First-principles data

At the r2SCAN+rVV10 level, an isolated slab with 6 metal-atom layers built from bulk antipolar Pbca ZrO2 in the (100) orientation (indexed using lattice parameters 10.1, 5.3 and 5.1 Å, applied biaxial strain of +1.5%, nothing adsorbed) (remark: this method missed its lab check) shows a cation interlayer relaxation Δd_1,2 vs. bulk (counted from the surface inward, top and bottom averaged) of -2.3 %, a cation interlayer relaxation Δd_2,3 vs. bulk (counted from the surface inward, top and bottom averaged) of 0.2 % and a cation interlayer relaxation Δd_3,4 vs. bulk (counted from the surface inward, top and bottom averaged) of -0.2 %.